SrCaSF2 (space group I4mm), 1 + 1 superlattice by r2SCAN -> mass density 3.658 g/cm3, mean nearest-neighbour distance 2.501 Å, unit cell dimension a 3.797 Å, cell length c 12.46 Å, mean separation ⟨d⟩ between calcium and its 4 closest neighbors 2.295 Å, mean separation ⟨d⟩ between strontium and its 4 closest neighbors 2.447 Å
Li2GeSSe2 (space group Imm2) by HSE06 -> calculated band-gap energy 1.23 eV
AgHg$_2$GaS$_4$ (space group I-42m), +1% (001) biaxial strain by r2SCAN -> atomic volume 23.8 Å³ per atom
Sc$_2$GaN$_3$ (space group Pmmm) by PBEsol -> E$_f$ -1.40 eV atom⁻¹
Ru$_2$AlP (space group P4/mmm) by PBEsol+DMFT -> largest paramagnetic-state d-shell local moment at long times 0.048 Bohr magnetons, largest instantaneous d-shell magnetic moment 1.432 Bohr magnetons, quasiparticle mass enhancement 1.081
CaZn$_4$Se$_4$Te (space group Imm2), shear strain of +4.5% between the [100] and [010] directions by PBEsol (remark: doubtful) -> average ε$_∞$ 7.096, static refractive index n(0) averaged over directions 2.664
FrRuF$_6$ (space group R-3) by PBEsol -> E$_f$ -2.14 eV atom⁻¹
Ta$_2$MoVC$_4$ (space group Pmm2) by WC -> DOS within ~0.2 eV of E$_F$ 0.773 states/eV per atom
Ag$_2$HgBr$_2$I$_2$ (space group P1) by GFN1-xTB (tight binding) -> atomic volume 35.3 Å³ per atom
NbCuZn$_2$ (space group P4/mmm) by PBEsol -> elastic stiffness c13 125.1 GPa, elastic stiffness c33 180.7 GPa, elastic stiffness c44 113.4 GPa, Drude ħω_p (rms average over x, y and z) 6.101 eV, unscreened plasma energy in the basal plane 6.728 eV, c-axis Drude plasma frequency 4.597 eV
ScTi5 (space group P-62m), on the lattice of ScZr5 by PBEsol (remark: without LO-TO splitting) -> highest-frequency Γ mode without LO–TO splitting 190 cm-1
rock-salt CsF, uniaxial strain ε = +1.6% along [001] by LDA -> directional harmonic mean hole mass ⟨1/m$_h$*⟩⁻¹ 1.872 mₑ, E(ε) − E(0) 1.173 meV/atom, uniaxial stress σ (positive in tension) 0.975 GPa
Au2NiIn (space group I-4m2) by r2SCAN -> atomic volume 16.4 Å³ per atom
Al$_2$O$_3$ (space group P6$_3$/mmc) by HSE06 -> mass density 3.764 g/cm3, mean nearest-neighbour distance 1.863 Å, unit cell dimension a 3.005 Å, cell length c 11.50 Å, mean first-shell distance ⟨R⟩ for the Al site 1.901 Å [lab value: density 3.35 g/cm³ (χ), a = 5.63 Å (χ)]
BiCuOS (space group P4/nmm) by HSE06 -> atomic volume 16.0 Å³ per atom
ordered Sr$_2$MgSb$_{0.5}$As$_{1.5}$ (space group Cm) by r2SCAN -> atomic volume 30.3 Å³ per atom
ordered Hf$_{0.5}$Ti$_{1.5}$CN (space group Pmmm) by LDA (VWN) -> DOS within ~0.2 eV of E$_F$ 0.294 states/eV per atom
ordered Si$_{0.2}$Ge$_{0.8}$ (space group R3m) by AM05 (remark: doubtful: it includes the strain energy of another functional's geometry) -> E$_f$ 0.02 eV atom⁻¹
Sc3Co6CdIn2 (space group C2/m) by PET-OMat-S (machine-learned potential) -> atomic volume 14.9 Å³ per atom
ScAuAg (space group I4mm), +2% uniaxial strain along [110] by OFR2 -> calculated band-gap energy 0.00 eV
Sr4As (space group Pm-3m) by HSE06 -> atomic volume 47.7 Å³ per atom
ordered Be$_2$Zn$_{0.5}$Cd$_{0.5}$Se$_3$ (space group P1) by rSCAN (remark: doubtful: it includes the strain energy of another functional's geometry) -> Be$_2$ZnSe$_3$–Be$_2$CdSe$_3$ mixing energy (Cc endmembers as reference) 5.701 meV/atom
Mg3ZnO4 (space group Pm) by r2SCANh -> calculated smallest direct gap 4.080 eV
ScAs3Se2Te4 (space group R3m) by BEEF-vdW -> average electron effective mass 0.10 mₑ